DFT results

(10-10) Cu3Pt2Na surface (#191) by DFT (r2SCAN) (remark: on the NaCu side of (10−10), O next to Cu and Na, H to Na and Pt) -> barrier to splitting adsorbed H2O in r2SCAN 0.22 eV, transition-state energy for splitting H2O in r2SCAN -0.29 eV
(100) rocksalt HfN surface by DFT (r2SCAN) (remark: on (100), O next to Hf, H to Hf and N) -> barrier to splitting adsorbed H2O in r2SCAN 0.41 eV, transition-state energy for splitting H2O in r2SCAN -0.43 eV
CrPt4Ga2 (Pnma), (001) surface by DFT (r2SCAN) (remark: on (001), O next to Ga, H to Pt) -> barrier to splitting adsorbed H2O in r2SCAN 0.70 eV, barrier to splitting gaseous H2O in r2SCAN 0.27 eV, transition-state energy for splitting H2O in r2SCAN 0.27 eV
(10-10) Al3Zr5C surface (#193) by DFT (r2SCAN) (remark: on (10−10), next to Zr) -> barrier to splitting adsorbed H2O in r2SCAN 0.30 eV, transition-state energy for splitting H2O in r2SCAN -0.64 eV